First-principles data

Within r2SCAN+rVV10//rev-vdW-DF2, the decomposition of surface-bound CHOH to surface-bound COH and hydrogen adatom on Mo(111) (remark: not checked against measurements) is found to have a reaction energy relative to isolated adsorbed species, without coadsorbate interactions of -0.60 eV.
Within rev-vdW-DF2, O–Si bond cleavage in adsorbed SiO on Ru(10-15), leaving O* and Si* (remark: not checked against measurements) is found to have a reaction energy relative to isolated adsorbed species, without coadsorbate interactions of -0.22 eV.